Simulation summary

formula	space group	case	method	remark	density of states within about 0.2 eV of the Fermi level [states/eV per atom]
HfPtSe3Te	C2/m, no. 12	2D form, 2 layers	DFT (LDA)	-	0.253
Ba2PtAl	R3m, no. 160	(11-20) surface, 4.4 Å film	DFT-r2SCAN	doubtful	0.522